Calculated properties

MACE-MPA-0 (machine-learned potential) run on Ge7S2Se2Te3 in No. 166 finished: lowest optical phonon at the zone centre (negative if imaginary) = -101.7 cm⁻¹
PBEsol run on La2Cs2OSe3 in No. 156 finished: lowest optical phonon at the zone centre (negative if imaginary) = 27.45 cm⁻¹